Relaxed structures from a DFT study of interstitial H at the coincidence interface of C54 TiSi2(001) with N-terminated TiN(111)

They can include metastable forms and reference structures, such as a clean host or a free molecule. Learned potentials proposed many of the starting structures, and made any amorphous part.

A periodic cell (HN76Si80Ti97), relaxed in r2SCAN with the first 59 atoms held:
254
Lattice="11.873 4.1324 0 2.3153 12.3972 0 0.3063 0.0938 21.0042" pbc="T T T"
Ti 1.578 0.713 17.341
Ti 7.681 5.336 17.333
Ti 9.275 7.725 17.336
Ti 6.421 7.929 17.324
Ti 3.5 8.15 17.324
Ti 5.175 10.5 17.3
Ti 6.746 12.921 17.267
Ti 6.043 2.951 17.36
Ti 3.167 3.127 17.389
Ti 10.599 5.1 17.385
Ti 4.798 5.538 17.368
Ti 1.856 5.755 17.435
Ti 12.162 7.48 17.368
Ti 10.864 10.109 17.398
Ti 7.993 10.312 17.367
Ti 2.295 10.737 17.427
Ti 12.488 12.507 17.434
Ti 9.603 12.75 17.401
Ti 11.27 15.127 17.386
N 4.554 2.164 18.408
N 10.671 6.753 18.432
N 7.794 7.007 18.414
N 2.052 7.411 18.446
N 1.678 2.338 18.463
N 6.182 4.607 18.523
N 6.521 9.55 18.486
N 5.36 12.186 18.52
N 9.073 4.479 18.644
N 9.327 9.389 18.632
N 3.772 9.729 18.599
N 10.901 11.841 18.568
N 8.017 12.063 18.587
N 9.78 14.42 18.577
N 14.333 16.489 18.624
N 12.162 9.112 18.674
N 12.675 14.261 18.685
N 3.288 4.793 19.037
N 4.884 7.175 19.005
Ti 4.228 11.303 19.947
Si 6.691 12.444 19.869
Si 4.202 8.616 19.964
Ti 9.151 11.1 19.983
Si 9.044 5.598 20.117
Ti 6.818 7.095 20.14
Ti 11.35 15.359 20.13
Si 1.913 1.937 20.195
Ti 4.386 2.995 20.168
Si 6.701 4.378 20.225
Si 4.327 5.831 20.167
Ti 11.506 7.205 20.189
Si 9.211 8.439 20.199
Si 6.61 9.917 20.213
Si 9.079 14.273 20.209
Si 11.72 4.642 20.271
Ti 1.909 7.104 20.342
Si 11.635 9.757 20.302
Si 11.436 12.152 20.262
Si 13.279 13.705 20.264
Si 2.072 4.324 20.4
Ti 2.789 9.052 1.199
Ti 7.585 9.055 1.246
Si 7.553 11.815 1.22
Ti 5.237 13.243 1.175
Ti 9.974 4.936 1.284
Ti 5.224 4.98 1.306
Si 5.19 7.698 1.301
Si 9.97 10.43 1.336
Si 5.206 10.566 1.266
Si 2.756 11.768 1.274
Ti 9.936 13.193 1.271
Si 12.341 14.668 1.333
Si 5.272 2.238 1.401
Si 0.553 2.253 1.413
Si 7.546 3.538 1.369
Si 2.883 3.578 1.403
Si 2.923 6.315 1.364
Si 7.677 6.344 1.363
Si 9.939 7.634 1.381
Ti 12.391 9.078 1.458
Si 12.278 11.752 1.502
Si 2.807 7.687 3.444
Si 7.585 7.663 3.446
Ti 5.218 9.104 3.39
Si 2.882 10.465 3.411
Si 7.632 10.48 3.353
Si 5.15 11.853 3.363
Ti 0.494 0.789 3.45
Si 2.898 2.193 3.455
Si 5.17 3.55 3.502
Si 9.908 3.556 3.481
Ti 7.588 4.941 3.511
Ti 2.84 4.96 3.52
Si 10.009 6.326 3.482
Si 5.256 6.381 3.477
Si 12.306 7.66 3.537
Ti 9.986 9.06 3.471
Si 9.96 11.786 3.482
Ti 7.552 13.199 3.474
Ti 12.313 13.242 3.482
Si 9.955 14.611 3.492
Si 12.394 10.494 3.574
Si 6.45 8.412 5.509
Si 1.809 8.585 5.52
Si 4.022 9.787 5.539
Si 8.765 9.793 5.527
Ti 6.43 11.192 5.468
Si 4.077 12.523 5.536
Si 3.947 1.494 5.647
Ti 1.622 2.828 5.634
Si 8.817 4.248 5.636
Si 11.131 5.471 5.571
Si 6.314 5.574 5.633
Si 11.186 8.508 5.612
Si 8.822 12.544 5.596
Ti 13.512 15.258 5.595
Ti 6.374 2.876 5.707
Si 4.018 4.255 5.673
Si 1.556 5.471 5.652
Ti 8.801 6.99 5.652
Ti 4.012 7.055 5.672
Ti 11.181 11.104 5.732
Si 11.113 13.869 5.653
Si 11.018 6.951 7.435
Si 1.764 7.213 7.451
Si 6.327 9.782 7.519
Si 8.421 8.542 7.606
Si 11.237 4.128 7.727
Ti 6.355 7.044 7.705
Ti 8.769 11.062 7.708
Ti 4.03 11.225 7.682
Si 4.656 2.952 7.798
Si 8.757 5.53 7.837
Si 3.768 5.688 7.792
Si 11.057 12.608 7.779
Si 8.832 13.762 7.822
Ti 11.119 15.261 7.826
Si 2.415 1.543 7.865
Si 1.727 3.992 7.869
Si 6.622 4.433 7.899
Si 4.281 8.578 7.864
Si 6.444 12.165 7.88
Si 13.453 14.016 7.859
Si 11.461 10.25 8.327
H 12.059 5.859 9.236
Si 8.102 7.01 9.549
Si 9.627 9.293 9.504
Si 3.248 9.758 9.58
Ti 1.864 5.779 9.834
Si 7.415 10.861 9.825
Ti 10.521 5.165 9.902
Ti 12.046 7.568 9.909
Si 5.766 8.206 9.851
Ti 12.581 12.538 9.897
Ti 6.108 2.906 10.012
Ti 3.175 3.076 9.964
Ti 4.978 5.542 9.997
Si 3.881 12.312 9.96
Ti 9.684 12.634 9.995
Si 11.348 15.162 10.28
N 6.55 9.559 10.769
N 3.342 4.835 11.018
N 4.576 2.215 11.114
N 1.676 2.481 11.143
N 12.024 4.184 11.073
N 10.685 6.756 11.138
N 5.003 7.239 11.121
N 2.006 7.414 11.095
N 8.104 11.912 11.098
N 9.844 14.386 11.148
N 9.132 4.282 11.227
N 6.224 4.568 11.165
N 7.848 6.974 11.243
N 12.334 9.15 11.162
N 9.406 9.38 11.225
N 11.03 11.824 11.18
N 5.14 12.206 11.193
N 12.551 14.194 11.204
N 3.61 9.791 11.277
Ti 3.079 1.488 12.295
Ti 9.252 6.021 12.342
Ti 3.364 6.509 12.267
Ti 10.832 8.421 12.335
Ti 2.098 9.039 12.347
Ti 12.339 10.814 12.307
Ti 6.576 11.309 12.337
Ti 8.203 13.651 12.324
Ti 7.531 3.676 12.41
Ti 4.668 3.911 12.4
Ti 1.871 4.136 12.352
Ti 12.143 5.861 12.355
Ti 6.342 6.215 12.393
Ti 7.931 8.647 12.357
Ti 4.986 8.86 12.401
Ti 9.544 11.031 12.375
Ti 3.732 11.458 12.445
Ti 11.096 13.428 12.476
Ti 12.841 15.806 12.454
N 1.571 0.764 13.636
N 6.056 2.923 13.619
N 3.176 3.152 13.625
N 10.604 5.102 13.617
N 7.713 5.31 13.635
N 4.787 5.552 13.612
N 1.914 5.777 13.616
N 12.199 7.516 13.612
N 9.302 7.708 13.602
N 6.412 7.924 13.595
N 3.513 8.131 13.605
N 10.903 10.095 13.639
N 8.007 10.315 13.578
N 5.141 10.524 13.609
N 12.504 12.478 13.646
N 9.609 12.709 13.636
N 6.736 12.934 13.595
N 2.26 10.714 13.665
N 11.279 15.108 13.672
Ti 4.561 2.222 14.841
Ti 7.773 6.978 14.843
Ti 4.919 7.186 14.841
Ti 6.517 9.586 14.848
Ti 8.141 11.963 14.829
Ti 5.242 12.191 14.834
Ti 1.677 2.439 14.877
Ti 11.928 4.154 14.918
Ti 9.079 4.372 14.881
Ti 6.18 4.588 14.914
Ti 3.31 4.827 14.898
Ti 10.67 6.757 14.87
Ti 2.033 7.399 14.915
Ti 12.289 9.162 14.881
Ti 9.399 9.387 14.857
Ti 3.635 9.819 14.868
Ti 11.019 11.767 14.932
Ti 12.656 14.152 14.92
Ti 9.768 14.383 14.891
N 3.06 1.489 16.078
N 7.574 3.647 16.125
N 4.667 3.877 16.125
N 1.799 4.101 16.136
N 12.069 5.822 16.114
N 9.186 6.044 16.12
N 6.274 6.25 16.113
N 3.403 6.468 16.148
N 10.787 8.455 16.108
N 7.892 8.651 16.08
N 5.024 8.841 16.076
N 9.499 11.055 16.145
N 6.642 11.249 16.051
N 3.77 11.46 16.128
N 8.258 13.667 16.081
N 2.137 9.072 16.155
N 12.397 10.826 16.166
N 11.129 13.447 16.158
N 12.772 15.818 16.157

A periodic cell (HN76Si80Ti97), relaxed in r2SCAN with the first 59 atoms held:
254
Lattice="11.873 4.1324 0 2.3153 12.3972 0 0.3063 0.0938 21.0042" pbc="T T T"
Ti 1.578 0.713 17.341
Ti 7.681 5.336 17.333
Ti 9.275 7.725 17.336
Ti 6.421 7.929 17.324
Ti 3.5 8.15 17.324
Ti 5.175 10.5 17.3
Ti 6.746 12.921 17.267
Ti 6.043 2.951 17.36
Ti 3.167 3.127 17.389
Ti 10.599 5.1 17.385
Ti 4.798 5.538 17.368
Ti 1.856 5.755 17.435
Ti 12.162 7.48 17.368
Ti 10.864 10.109 17.398
Ti 7.993 10.312 17.367
Ti 2.295 10.737 17.427
Ti 12.488 12.507 17.434
Ti 9.603 12.75 17.401
Ti 11.27 15.127 17.386
N 4.554 2.164 18.408
N 10.671 6.753 18.432
N 7.794 7.007 18.414
N 2.052 7.411 18.446
N 1.678 2.338 18.463
N 6.182 4.607 18.523
N 6.521 9.55 18.486
N 5.36 12.186 18.52
N 9.073 4.479 18.644
N 9.327 9.389 18.632
N 3.772 9.729 18.599
N 10.901 11.841 18.568
N 8.017 12.063 18.587
N 9.78 14.42 18.577
N 14.333 16.489 18.624
N 12.162 9.112 18.674
N 12.675 14.261 18.685
N 3.288 4.793 19.037
N 4.884 7.175 19.005
Ti 4.228 11.303 19.947
Si 6.691 12.444 19.869
Si 4.202 8.616 19.964
Ti 9.151 11.1 19.983
Si 9.044 5.598 20.117
Ti 6.818 7.095 20.14
Ti 11.35 15.359 20.13
Si 1.913 1.937 20.195
Ti 4.386 2.995 20.168
Si 6.701 4.378 20.225
Si 4.327 5.831 20.167
Ti 11.506 7.205 20.189
Si 9.211 8.439 20.199
Si 6.61 9.917 20.213
Si 9.079 14.273 20.209
Si 11.72 4.642 20.271
Ti 1.909 7.104 20.342
Si 11.635 9.757 20.302
Si 11.436 12.152 20.262
Si 13.279 13.705 20.264
Si 2.072 4.324 20.4
Ti 2.791 9.058 1.199
Ti 7.587 9.058 1.247
Si 7.557 11.818 1.219
Ti 5.241 13.248 1.175
Ti 9.977 4.94 1.283
Ti 5.228 4.983 1.307
Si 5.192 7.706 1.297
Si 9.975 10.43 1.343
Si 5.208 10.572 1.266
Si 2.757 11.772 1.274
Ti 9.94 13.195 1.273
Si 12.346 14.671 1.334
Si 5.276 2.245 1.403
Si 0.558 2.26 1.415
Si 7.549 3.541 1.369
Si 2.885 3.583 1.404
Si 2.925 6.32 1.365
Si 7.682 6.35 1.364
Si 9.94 7.643 1.383
Ti 12.395 9.082 1.461
Si 12.28 11.756 1.505
Si 2.805 7.696 3.442
Si 7.595 7.67 3.449
Ti 5.223 9.11 3.39
Si 2.885 10.476 3.412
Si 7.643 10.485 3.352
Si 5.155 11.861 3.363
Ti 0.502 0.795 3.451
Si 2.907 2.197 3.456
Si 5.177 3.556 3.509
Si 9.915 3.556 3.482
Ti 7.599 4.945 3.512
Ti 2.846 4.966 3.522
Si 10.02 6.335 3.477
Si 5.255 6.39 3.467
Si 12.312 7.663 3.546
Ti 10.001 9.059 3.489
Si 9.965 11.79 3.483
Ti 7.562 13.203 3.471
Ti 12.313 13.248 3.488
Si 9.961 14.619 3.494
Si 12.398 10.496 3.579
Si 6.457 8.426 5.513
Si 1.815 8.604 5.525
Si 4.028 9.794 5.534
Si 8.773 9.808 5.53
Ti 6.433 11.197 5.463
Si 4.086 12.54 5.545
Si 3.959 1.484 5.642
Ti 1.641 2.836 5.638
Si 8.841 4.265 5.637
Si 11.133 5.482 5.56
Si 6.324 5.615 5.607
Si 8.824 12.551 5.599
Ti 13.522 15.281 5.613
Ti 6.379 2.888 5.717
Si 4.023 4.282 5.684
Si 1.568 5.482 5.653
Ti 8.824 6.997 5.659
Ti 4.019 7.075 5.66
Si 11.206 8.493 5.657
Ti 11.185 11.107 5.737
Si 11.099 13.874 5.662
Si 11.105 6.871 7.5
Si 1.733 7.232 7.45
Si 6.325 9.811 7.527
Si 8.413 8.562 7.597
Si 11.271 4.193 7.733
Ti 6.367 7.058 7.705
Ti 8.75 11.072 7.718
Ti 4.022 11.214 7.667
Si 4.624 2.964 7.788
Si 6.553 4.485 7.843
Si 8.753 5.569 7.818
Si 3.761 5.751 7.789
Si 6.426 12.22 7.836
Si 11.053 12.607 7.784
Si 8.799 13.744 7.82
Si 2.321 1.507 7.901
Si 1.74 3.99 7.88
Si 4.296 8.584 7.869
Si 13.444 14.031 7.864
Ti 11.102 15.297 7.853
Si 11.456 10.232 8.314
H 7.756 3.53 9.196
Si 9.629 9.283 9.505
Si 8.127 7.039 9.551
Si 3.244 9.762 9.574
Ti 1.882 5.8 9.821
Si 7.424 10.852 9.832
Ti 10.479 5.107 9.95
Si 5.776 8.198 9.854
Si 3.9 12.3 9.933
Ti 12.568 12.55 9.899
Ti 6.079 2.905 10.001
Ti 3.172 3.068 9.96
Ti 4.974 5.536 9.987
Ti 12.097 7.59 9.96
Ti 9.684 12.628 9.994
Si 11.342 15.115 10.292
N 6.549 9.56 10.773
N 12.02 4.2 11.022
N 3.341 4.836 11.014
N 4.568 2.206 11.12
N 1.661 2.48 11.136
N 10.699 6.736 11.119
N 5.004 7.237 11.118
N 2.005 7.419 11.095
N 12.329 9.149 11.137
N 8.101 11.911 11.101
N 9.85 14.378 11.134
N 9.124 4.271 11.2
N 6.222 4.567 11.159
N 7.849 6.974 11.241
N 9.407 9.377 11.226
N 11.028 11.818 11.183
N 5.141 12.209 11.177
N 12.555 14.184 11.226
N 3.604 9.792 11.27
Ti 3.07 1.503 12.299
Ti 9.257 6.022 12.34
Ti 3.365 6.507 12.263
Ti 10.826 8.407 12.333
Ti 12.341 10.804 12.304
Ti 6.566 11.318 12.331
Ti 8.204 13.648 12.323
Ti 7.531 3.673 12.402
Ti 4.668 3.911 12.393
Ti 1.873 4.138 12.359
Ti 12.135 5.857 12.353
Ti 6.342 6.212 12.387
Ti 7.93 8.646 12.36
Ti 4.984 8.863 12.398
Ti 2.101 9.037 12.352
Ti 9.545 11.027 12.377
Ti 3.72 11.47 12.429
Ti 11.108 13.412 12.496
Ti 12.834 15.801 12.466
N 1.569 0.762 13.633
N 6.055 2.924 13.615
N 3.175 3.153 13.625
N 10.601 5.101 13.618
N 7.711 5.307 13.632
N 4.786 5.552 13.61
N 1.913 5.777 13.616
N 12.199 7.515 13.611
N 9.3 7.706 13.602
N 6.41 7.923 13.593
N 3.514 8.131 13.603
N 10.903 10.092 13.638
N 8.002 10.316 13.576
N 5.135 10.528 13.602
N 9.605 12.709 13.633
N 6.735 12.936 13.592
N 2.262 10.712 13.666
N 12.507 12.473 13.651
N 11.277 15.107 13.673
Ti 4.558 2.221 14.839
Ti 7.771 6.977 14.841
Ti 4.918 7.187 14.84
Ti 6.518 9.586 14.848
Ti 8.143 11.96 14.829
Ti 5.241 12.189 14.829
Ti 1.673 2.436 14.877
Ti 11.928 4.153 14.917
Ti 9.077 4.372 14.882
Ti 6.176 4.587 14.913
Ti 3.306 4.825 14.893
Ti 10.669 6.757 14.869
Ti 2.03 7.399 14.911
Ti 12.286 9.163 14.883
Ti 9.398 9.387 14.857
Ti 3.636 9.821 14.866
Ti 11.015 11.771 14.931
Ti 12.656 14.158 14.92
Ti 9.765 14.385 14.888
N 6.641 11.25 16.05
N 3.059 1.489 16.077
N 7.573 3.647 16.124
N 4.665 3.877 16.125
N 1.798 4.101 16.134
N 12.068 5.821 16.114
N 9.185 6.045 16.119
N 6.273 6.249 16.112
N 3.402 6.468 16.146
N 10.786 8.454 16.108
N 7.891 8.65 16.079
N 5.023 8.842 16.074
N 9.498 11.054 16.146
N 3.77 11.46 16.126
N 8.257 13.668 16.079
N 2.136 9.073 16.154
N 12.395 10.826 16.166
N 11.129 13.448 16.157
N 12.772 15.819 16.157

A periodic cell (HN76Si80Ti97), relaxed in r2SCAN with the first 59 atoms held:
254
Lattice="11.873 4.1324 0 2.3153 12.3972 0 0.3063 0.0938 21.0042" pbc="T T T"
Ti 1.578 0.713 17.341
Ti 7.681 5.336 17.333
Ti 9.275 7.725 17.336
Ti 6.421 7.929 17.324
Ti 3.5 8.15 17.324
Ti 5.175 10.5 17.3
Ti 6.746 12.921 17.267
Ti 6.043 2.951 17.36
Ti 3.167 3.127 17.389
Ti 10.599 5.1 17.385
Ti 4.798 5.538 17.368
Ti 1.856 5.755 17.435
Ti 12.162 7.48 17.368
Ti 10.864 10.109 17.398
Ti 7.993 10.312 17.367
Ti 2.295 10.737 17.427
Ti 12.488 12.507 17.434
Ti 9.603 12.75 17.401
Ti 11.27 15.127 17.386
N 4.554 2.164 18.408
N 10.671 6.753 18.432
N 7.794 7.007 18.414
N 2.052 7.411 18.446
N 1.678 2.338 18.463
N 6.182 4.607 18.523
N 6.521 9.55 18.486
N 5.36 12.186 18.52
N 9.073 4.479 18.644
N 9.327 9.389 18.632
N 3.772 9.729 18.599
N 10.901 11.841 18.568
N 8.017 12.063 18.587
N 9.78 14.42 18.577
N 14.333 16.489 18.624
N 12.162 9.112 18.674
N 12.675 14.261 18.685
N 3.288 4.793 19.037
N 4.884 7.175 19.005
Ti 4.228 11.303 19.947
Si 6.691 12.444 19.869
Si 4.202 8.616 19.964
Ti 9.151 11.1 19.983
Si 9.044 5.598 20.117
Ti 6.818 7.095 20.14
Ti 11.35 15.359 20.13
Si 1.913 1.937 20.195
Ti 4.386 2.995 20.168
Si 6.701 4.378 20.225
Si 4.327 5.831 20.167
Ti 11.506 7.205 20.189
Si 9.211 8.439 20.199
Si 6.61 9.917 20.213
Si 9.079 14.273 20.209
Si 11.72 4.642 20.271
Ti 1.909 7.104 20.342
Si 11.635 9.757 20.302
Si 11.436 12.152 20.262
Si 13.279 13.705 20.264
Si 2.072 4.324 20.4
Ti 2.788 9.048 1.2
Ti 7.583 9.05 1.247
Si 7.554 11.809 1.217
Ti 5.237 13.241 1.174
Ti 9.973 4.933 1.284
Ti 5.224 4.976 1.307
Si 5.189 7.695 1.304
Si 9.971 10.423 1.341
Si 5.204 10.561 1.267
Si 2.754 11.765 1.273
Ti 9.936 13.188 1.271
Si 12.341 14.666 1.334
Si 5.272 2.236 1.401
Si 0.554 2.253 1.414
Si 7.545 3.534 1.369
Si 2.882 3.575 1.404
Si 2.922 6.311 1.366
Si 7.678 6.342 1.366
Si 9.938 7.634 1.383
Ti 12.391 9.074 1.46
Si 12.278 11.745 1.503
Ti 0.496 0.786 3.448
Si 2.806 7.683 3.448
Ti 5.221 9.101 3.394
Si 2.884 10.464 3.412
Si 7.64 10.475 3.35
Si 5.152 11.851 3.361
Si 2.9 2.186 3.454
Si 5.173 3.544 3.504
Si 9.911 3.55 3.483
Ti 7.591 4.938 3.513
Ti 2.843 4.953 3.527
Si 10.011 6.328 3.481
Si 5.259 6.377 3.479
Si 7.59 7.659 3.454
Si 12.309 7.654 3.546
Ti 9.995 9.052 3.484
Si 9.966 11.78 3.484
Ti 7.559 13.192 3.466
Ti 12.314 13.238 3.48
Si 9.958 14.606 3.49
Si 12.397 10.486 3.578
Si 6.454 8.411 5.518
Si 1.807 8.587 5.519
Si 4.023 9.78 5.542
Si 8.769 9.793 5.534
Ti 6.431 11.183 5.458
Si 4.076 12.521 5.533
Si 3.96 1.474 5.63
Ti 1.63 2.813 5.641
Si 8.815 4.246 5.638
Si 11.124 5.47 5.557
Si 6.32 5.573 5.635
Si 11.193 8.484 5.645
Si 8.825 12.54 5.596
Ti 13.52 15.266 5.603
Ti 6.379 2.872 5.706
Si 4.023 4.25 5.683
Si 1.559 5.462 5.657
Ti 8.815 6.986 5.668
Ti 4.014 7.052 5.674
Ti 11.187 11.094 5.737
Si 11.116 13.867 5.654
Si 11.072 6.87 7.487
Si 1.766 7.227 7.458
Si 6.321 9.804 7.532
Si 8.406 8.554 7.613
Si 11.24 4.181 7.728
Ti 6.354 7.043 7.708
Ti 8.766 11.065 7.718
Ti 4.018 11.218 7.674
Si 4.663 2.955 7.793
Si 8.754 5.531 7.841
Si 3.762 5.681 7.795
Si 6.447 12.201 7.822
Si 11.056 12.606 7.778
Si 8.832 13.759 7.822
Ti 11.118 15.265 7.824
Si 2.391 1.496 7.889
Si 1.7 3.993 7.875
Si 6.622 4.434 7.897
Si 4.291 8.572 7.856
Si 13.443 14.05 7.865
Si 11.467 10.245 8.318
Si 8.107 7.016 9.549
Si 9.649 9.266 9.508
H 3.873 11.293 9.451
Si 3.203 9.674 9.578
Ti 1.88 5.789 9.828
Si 7.431 10.856 9.83
Ti 3.198 3.093 9.931
Ti 12.029 7.634 9.921
Si 5.78 8.2 9.854
Ti 12.577 12.539 9.892
Ti 6.111 2.909 10.013
Ti 10.48 5.119 9.954
Ti 4.981 5.543 9.995
Ti 9.684 12.628 9.994
Si 3.956 12.957 10.127
Si 11.334 15.137 10.277
N 6.547 9.566 10.768
N 1.648 2.347 11.036
N 12.013 4.239 11.05
N 3.34 4.834 11.02
N 4.589 2.225 11.117
N 10.685 6.743 11.128
N 5.002 7.242 11.12
N 2.008 7.412 11.093
N 12.326 9.144 11.139
N 8.104 11.917 11.102
N 9.117 4.286 11.203
N 6.227 4.572 11.165
N 7.844 6.981 11.242
N 9.399 9.384 11.227
N 11.029 11.819 11.181
N 5.164 12.268 11.204
N 12.548 14.196 11.207
N 9.844 14.385 11.151
N 3.605 9.801 11.258
Ti 3.112 1.523 12.345
Ti 1.866 4.103 12.334
Ti 9.242 6.03 12.345
Ti 3.357 6.501 12.262
Ti 10.821 8.411 12.334
Ti 2.096 9.037 12.346
Ti 12.344 10.802 12.303
Ti 6.564 11.335 12.33
Ti 8.211 13.658 12.324
Ti 7.537 3.681 12.411
Ti 4.666 3.916 12.391
Ti 12.102 5.86 12.405
Ti 6.338 6.218 12.393
Ti 7.928 8.653 12.36
Ti 4.983 8.865 12.398
Ti 9.545 11.028 12.378
Ti 3.718 11.469 12.382
Ti 12.843 15.812 12.448
Ti 11.098 13.421 12.479
N 1.57 0.764 13.637
N 6.059 2.929 13.62
N 3.176 3.161 13.634
N 10.594 5.103 13.624
N 7.708 5.313 13.638
N 4.785 5.555 13.613
N 1.913 5.762 13.601
N 12.2 7.52 13.612
N 9.297 7.712 13.605
N 6.407 7.929 13.594
N 3.511 8.131 13.597
N 10.903 10.094 13.638
N 8 10.322 13.575
N 5.131 10.536 13.591
N 12.505 12.476 13.643
N 9.612 12.71 13.638
N 6.745 12.938 13.606
N 2.266 10.719 13.653
N 11.28 15.11 13.672
Ti 4.561 2.227 14.845
Ti 7.767 6.983 14.842
Ti 4.915 7.191 14.841
Ti 6.518 9.59 14.847
Ti 8.142 11.965 14.831
Ti 5.236 12.19 14.83
Ti 1.675 2.441 14.886
Ti 11.932 4.153 14.917
Ti 9.081 4.377 14.879
Ti 6.18 4.589 14.918
Ti 3.305 4.823 14.886
Ti 10.672 6.763 14.871
Ti 2.033 7.402 14.912
Ti 12.285 9.158 14.876
Ti 9.398 9.39 14.86
Ti 3.636 9.824 14.858
Ti 11.023 11.771 14.933
Ti 12.656 14.158 14.913
Ti 9.768 14.384 14.893
N 6.64 11.25 16.05
N 3.059 1.489 16.078
N 7.576 3.649 16.124
N 4.666 3.88 16.127
N 1.798 4.103 16.136
N 12.067 5.821 16.115
N 9.184 6.046 16.12
N 6.272 6.252 16.113
N 3.402 6.466 16.145
N 10.786 8.457 16.111
N 7.891 8.653 16.079
N 5.022 8.845 16.071
N 2.136 9.072 16.149
N 9.499 11.057 16.145
N 3.769 11.46 16.126
N 8.258 13.67 16.082
N 12.398 10.825 16.164
N 11.132 13.448 16.157
N 12.772 15.819 16.155
